First-principles data

## Ca2 Ge1 Hf1 O6 (Cmc21, #36)
r²SCAN+rVV10 with HSE06's edges results
r2SCAN+rVV10 Schottky barrier (E_CBM − EF) against Al(001) using HSE06 band edges: 1.86 eV
hole Schottky barrier at the Al(001) contact from r2SCAN+rVV10 with HSE06 band edges: 3.52 eV